Simulation summary

1. ScAgSnS3 (Cmcm): GAM (remark: doubtful: it includes the strain energy of another functional's geometry) formation energy from the elements -0.67 eV per atom
2. pseudobrookite-type aluminum titanate, tantalum-on-titanium substitution, 1/6 substitution: DD-RSH-CAM computed largest Eg near the Fermi energy 4.579 eV, computed ε(lowest unoccupied) − ε(highest occupied) 1.408 eV, total spin magnetic moment of the cell 1 μ_B, maximum local spin moment 0.378 μ_B
3. BaSr3Ir8Cu2Sb6 (Fmm2): PET-OMat-S (machine-learned potential) formation energy from the elements -0.38 eV per atom
4. K2As3 (Fmmm), rubidium-on-potassium substitution (8-fold site), 1/12 substitution: AM05 (remark: doubtful: it includes the strain energy of another functional's geometry) energy of substitution 0.01 eV
5. TiPd4Ni3Ge4 (P-42m), (001) face, 19.2 Å slab: HSE (remark: doubtful: it includes the strain energy of another functional's geometry) surface energy 0.84 J/m2
6. SbNO (Cc): GGA-PBEsol B0 19 GPa
7. HfPt4S4Se6 (C2/m): optB88-vdW (remark: doubtful: it includes the strain energy of another functional's geometry) formation energy from the elements -0.67 eV per atom
8. NbV4Pt5 (P4/mmm): optB88-vdW near-Fermi-level density of states (DOS, window half-width ≈ 0.4 eV) 0.838 states/eV per atom
9. Gd3InO6 (R-3), zinc-on-indium substitution (site 2 of 2), 1/4 substitution: GGA-PBEsol energy of substitution 2.56 eV
10. AgTeF6 (Fm-3m): r²SCAN near-Fermi-level density of states (DOS, window half-width ≈ 0.4 eV) 0.171 states/eV per atom
11. wurtsalt ZnZrN2, silicon-on-nitrogen substitution (6-fold site), 1/18 substitution: AM05 (remark: doubtful: it includes the strain energy of another functional's geometry) energy of substitution 4.33 eV
12. InGa6P3As4 (P1), neutral vacancy on the gallium sublattice (site 3 of 6), 28-atom simulation cell: r²SCAN average outward displacement of the defect's nearest neighbors -0.196 Å, largest displacement of a host atom 0.317 Å